Simulation summary

- Ba2AuAlO4 [P4/mmm]: DFT-HSE06 computed band gap 3.0 eV
- As3In4Sb [R3m], under biaxial strain of -0.5% in the (0001) plane: DFT-PBEsol computed band gap 0.0 eV
- CdMg2S5Zn2 [R3m]: PBEsol0 computed band gap 3.7 eV
- La2Rh4NiPtB2 [I4/mmm]: r2SCAN+rVV10 computed band gap 0.0 eV
- Mg2Zn2S3Se [P3m1]: DFT-PBEsol computed band gap 1.8 eV
- O3PdTe [P21/m]: DFT (LDA) computed band gap 0.4 eV
- AuAg2In [Pmmm]: DFT-PBEsol computed band gap 0.0 eV
- Al4AsP2Sb [Amm2], under biaxial strain of -0.75% in the (001) plane: HSE12 computed band gap 1.2 eV